Calculated properties

Crystal & Symmetry & Functional & Mean atoms-in-molecules (AIM) basin volume for Pd [Å³] & Mean atoms-in-molecules (AIM) basin volume for Pt [Å³] & Mean atoms-in-molecules (AIM) basin volume for Zn [Å³] \\
\hline
Pd1 Pt3 Zn4 & I4/mmm & r²SCAN & 15.9 & 18.5 & 10.3 \\